Calculated properties

fcc Rh(111)/bcc Mo(110)/fcc Rh(111) sandwich with 4 atomic layers of Mo, layers given from bottom to top, coincidence supercell of 6:5:6 surface cells, strain ≤ 3%, close-packed directions rotated by 19° then 19° from one crystal to the next, leads in twin orientation
functional: r²SCAN
remark: an idealized interface; a lower structure may exist
areal Bader charge density of the bottom Rh: -4.2 e/nm²
electrons lost per unit area by the Mo (Bader analysis, negative if gained): 8.4 e/nm²
net charge per unit area of the top Rh from Bader analysis: -4.2 e/nm²

fcc-Rh(111)/C49-ZrSi2(001) interface, stacking from bottom to top, 17:4 coincidence cell, strain ≤ 2.2%, close-packed rows rotated by 11° from one crystal to the next
functional: r²SCAN
remark: an idealized interface
areal Bader charge density of the bottom Rh: -6.3 e/nm²
net Bader charge per area of the upper ZrSi2: 6.3 e/nm²

fcc Rh(111) leads across roughly 15 Å of liquid-quenched TiN, energy minimum of 3 small configurations, bottom-up stacking, close-packed rows parallel, lead orientations aligned
functional: r²SCAN
remark: a learned potential made the glass; the film is partly ordered
areal Bader charge density of the bottom Rh: -6.4 e/nm²
σ_Bader(TiN): 10.8 e/nm²
net charge per unit area of the top Rh from Bader analysis: -4.4 e/nm²

Rh/TiC/Rh trilayer of fcc Rh(111) and rock-salt TiC(001), the TiC being 4 atomic planes thick, layers given from bottom to top, coincidence supercell of 15:10:15 surface cells, strain ≤ 1.4%, close-packed directions rotated by 4° then 4° from one crystal to the next, leads in twin orientation
functional: r²SCAN
remark: an idealized interface
areal Bader charge density of the bottom Rh: -1.2 e/nm²
σ_Bader(TiC): 2.5 e/nm²
net charge per unit area of the top Rh from Bader analysis: -1.2 e/nm²

fcc Rh(111) / 7 atomic planes of Ta-terminated rock-salt TaN(111) / fcc Cu(111) junction, lowest layer named first, shared in-plane supercell holding 12:9:13 surface cells, peak strain 1.2%, angle between close-packed rows across the lower interface 30°, across the upper 14°
functional: r²SCAN
remark: an idealized interface; a layer is distorted or partly rebuilt; a lower structure may exist
areal Bader charge density of the bottom Rh: -7.9 e/nm²
σ_Bader(TaN): 12.5 e/nm²
net charge per unit area of the top Cu from Bader analysis: -4.5 e/nm²

fcc Rh(111) leads across roughly 20 Å of liquid-quenched TaN, lowest-energy pick from 3 small samples, bottom up, close-packed rows parallel, leads twinned with respect to each other
functional: r²SCAN
remark: a learned potential made the glass
areal Bader charge density of the bottom Rh: -5.6 e/nm²
σ_Bader(TaN): 11.2 e/nm²
net charge per unit area of the top Rh from Bader analysis: -5.6 e/nm²

the fcc Rh(111) / C11b WSi2(110) junction, listed from the bottom up, matched at 3:1 surface cells, strained by up to 1.7%, close-packed rows parallel
functional: r²SCAN
remark: an idealized interface
areal Bader charge density of the bottom Rh: -5.4 e/nm²
net Bader charge per area of the upper WSi2: 5.4 e/nm²